Calculated properties

Q: What does r²SCAN+rVV10 give for the reaction C=C + HBr → C(Br)-CH of one molecule with one C=C bond in a-C:H with 36 at.% H (modeled as C96H54) (at one 1.37 Å bond picked for a low product, with the attacked C bonded to 1 H and 2 C, and the double bond's other C to 3 C at angles of 108° and 127° to the bond, with the molecule beside it, before it reacts) (remark: the glass is a bond-switching model; other bonds change too; the molecule is no longer intact at the start)?
A: The distance from the attacked C to the double bond's other C is 1.55 Å, the distance from the attacked C to the molecule's Br is 3.54 Å, the distance from the molecule's Br to the transferred H is 2.49 Å and the distance from the double bond's other C to the transferred H is 2.19 Å.